Computed values

Q: What does r²SCAN + SOC give for n-type conduction in Mg2AlTaN4 (magnesium aluminum tantalum nitride) (Pmn21, orthorhombic)?
A: The Seebeck coefficient at room temperature and a carrier concentration of 1e+18 cm⁻³ is -488 uV/K, the Seebeck coefficient at room temperature and a carrier concentration of 1e+19 cm⁻³ is -293 uV/K, the Seebeck coefficient at room temperature and a carrier concentration of 1e+20 cm⁻³ is -125 uV/K and the Seebeck coefficient at room temperature and a carrier concentration of 1e+21 cm⁻³ is -52 uV/K.

Q: What does r²SCAN give for Sr2(CN2)Cl2 (C2/m) (at 300 K)?
A: The 50% thermal conductivity accumulation frequency is 57 cm⁻¹ and the 90% thermal conductivity accumulation frequency is 128 cm⁻¹.

Q: What does r²SCAN+rVV10 give for Ba2Ca2BiPO (I4mm, tetragonal) (at 600 K)?
A: The 50% thermal conductivity accumulation frequency is 35 cm⁻¹ and the 90% thermal conductivity accumulation frequency is 191 cm⁻¹.

Task: estimate the r²SCAN result for Ca3Pd2 intermetallic (R-3, rhombohedral) (at 300 K) (remark: metallic, and in good metals electrons carry most of the heat; the lattice part leaves out scattering by electrons, so may be too high).
Answer: electronic part of the thermal conductivity at room temperature derived from the electrical resistivity via the W–F law 36 W/mK, lattice component of thermal conductivity (κ_l) 1.2 W/mK, isotopically pure lattice thermal conductivity 1.2 W/mK, lattice thermal conductivity at a grain size of 100 nm 0.93 W/mK, lattice contribution to the thermal diffusivity 0.80 mm²/s, volumetric specific heat at constant volume 1.55 MJ/(m³ K) and mode-heat-capacity-weighted average anharmonic linewidth as a percentage of frequency 2.6